Computed values

OH on the TiN(111) surface with a full monolayer of O substituting for the next N layer, molecular adsorption, coverage 1.08 nm⁻²; r2SCAN+rVV10 (remark: an idealized termination; a bond of the surface opens); d_min(O_ads-Ti_surf): 1.78 Å; largest change in O-H bond length on adsorption: -0.013 Å